Computed values

1. dimerized Si(100) (2×1) with a single F chemisorbed on every dimer atom, one impact of a neutral 15 eV Ar atom, incident along the normal, on a line that passes 1.31 Å from Si 2.5 Å below the top and 0.63 Å from Si 3.9 Å below the top, slab at 0 K, depths below the host's highest atom, negative above it: r2SCAN molecular dynamics (remark: one trajectory, not a mean) potential energy change ΔV at 48.8 fs along the trajectory 2.25 eV, potential energy change ΔV at 57.7 fs along the trajectory 5.06 eV, potential energy change ΔV at 68.5 fs along the trajectory 7.98 eV, potential energy change ΔV at 82.6 fs along the trajectory 9.12 eV, potential energy change ΔV at 157.6 fs along the trajectory 7.70 eV, potential energy change ΔV at 211.6 fs along the trajectory 5.08 eV